Calculated properties

CCSD(T)//ωB97X-D3(BJ) run on process RuCl(NH2)(g) + e⁻ → Ru(NH2)(g) + Cl⁺(g) + 2e⁻ (remark: not checked against measurements) finished: thermochemical threshold E_th(0 K) = 17.08 eV
B2GP-PLYP-D3(BJ)//ωB97X-D3(BJ) run on reaction VI4(g) + e⁻ → VI3⁺(g) + I(g) + 2e⁻ (remark: not checked against measurements; includes a large, rough spin-orbit shift; spin-contaminated) finished: thermochemical threshold E_th(0 K) = 10.36 eV
CCSD(T)//ωB97X-D3(BJ) run on electron-impact fragmentation of SnH(CF3) gas into the positive ion SnH⁺ and the negative ion CF3⁻ (remark: not checked against measurements) finished: thermochemical threshold E_th(0 K) = 7.92 eV
B2GP-PLYP-D3(BJ)//ωB97X-D3(BJ) run on electron-induced heterolytic cleavage Ir(O)H → IrH⁺ + O⁻ in the gas phase (remark: not checked against measurements) finished: thermochemical threshold E_th(0 K) = 12.29 eV
PBE0-D3(BJ)//ωB97X-D3(BJ) run on gas-phase negative ion formation via e⁻ + IrI(CO) → Ir(CO)⁻ + I (remark: not checked against measurements; a ground state's spin is unsure) finished: thermochemical threshold E_th(0 K) = 1.26 eV
r2SCAN-D4//ωB97X-D3(BJ) run on gas-phase dissociative electron attachment e⁻ + Sc(vinyl)Cl2 → ScCl2⁻ + C2H3 (remark: not checked against measurements) finished: thermochemical threshold E_th(0 K) = 2.02 eV
B2GP-PLYP-D3(BJ)//ωB97X-D3(BJ) run on electron-induced heterolytic cleavage CrOBr2 → CrOBr⁺ + Br⁻ in the gas phase (remark: not checked against measurements; spin-contaminated; a ground state's spin is unsure) finished: thermochemical threshold E_th(0 K) = 9.21 eV
PBE0-D3(BJ)//ωB97X-D3(BJ) run on dissociative electron attachment to gas-phase MgF(NH2) yielding F⁻ and Mg(NH2) (remark: not checked against measurements) finished: thermochemical threshold E_th(0 K) = 2.61 eV